{"compound": "Sc12Cu5Bi", "space_group": "Immm", "method": "r²SCAN", "average QTAIM charge of Sc [e]": 1.10, "average QTAIM charge of Cu [e]": -2.22, "average QTAIM charge of Bi [e]": -2.13}
{"compound": "Rb4Ce3BiTe8", "space_group": "R-3m", "method": "r2SCAN+rVV10", "μ_Ce [Bohr magnetons]": 1.04}
{"compound": "Mg6CoTe2", "space_group": "P-62m", "method": "r²SCAN", "net magnetic moment μ [μ_B/atom]": 0.0}
{"compound": "Na4Ra3Sb4", "space_group": "Immm", "method": "r2SCAN+rVV10", "average QTAIM charge of Na [e]": 0.77, "average QTAIM charge of Ra [e]": 1.29, "average QTAIM charge of Sb [e]": -1.74}